| Compound | Space group | System | Functional | Remark | Result | experimental value |
|---|---|---|---|---|---|---|
| w-BN | P63mc | (11-20) surface, 10.2 Å film | SevenNet-0 (machine-learned potential) | - | surface energy 2.4 J/m² | - |
| Sr2HfSnO6 | I4/m | - | SevenNet-0+D3(BJ) (machine-learned potential) | without LO-TO splitting | top optical phonon 770 cm⁻¹ | - |
| hafnon (hafnium silicate) | - | (110) facet, 4.7 Å film | GGA-PBEsol | - | electron affinity 3.9 eV | - |
| hcp technetium | P63/mmc | (0001) facet, 13.2 Å film | revPBE | - | work function 4.6 eV | Tc (P63/mmc): work function 4.58 eV (polycrystal) |
| WC-type NbN | P-6m2 | (11-20) surface, 5.9 Å film | GGA-PBEsol | - | density of states within about 0.2 eV of the Fermi level 0.609 states/eV per atom | - |
| Mn4Sb3As | P-6m2 | - | PET-OMat-S (machine-learned potential) | doubtful: the cell and its end members may not have kept one structure | energy of mixing from MnSb and MnAs in the P63/mmc structure 27.19 meV/atom | - |
| WMoS2Se2 | P3m1 | neutral Mo-on-Se antisite (next to 3 Mo), under -1.5% of biaxial strain in the (0001) plane, 24-atom cell, from the pure elements | rVV10 | - | defect formation energy 4.1 eV | - |
| PbCd2Zn3Se6 | Cm | - | GGA-PBE | - | hole mass (harmonic mean over directions) 1.281 m_e | - |
| Cu2InAlO4 | P-3m1 | (10-10) surface, 8.0 Å film | r²SCAN+rVV10 | doubtful: it includes the strain energy of another functional's geometry | surface energy 0.9 J/m² | - |
| W4Se5Te3 | Pm | neutral W-on-Te antisite (W_Te) (site 2 of 3), 24-atom cell | PBE0 | doubtful | calculated widest gap near the Fermi level 0.819 eV | - |
| Ru2Al3 | - | slab model of the (001) surface, about 7 Å thick, with Cu for the outermost Al | DFT-LDA | - | work function 5.1 eV | - |
| NbAsP | - | slab model of the (100) surface, about 8 Å thick (on the ordered crystal's own axes) | GGA-PBEsol | - | work function 3.8 eV | - |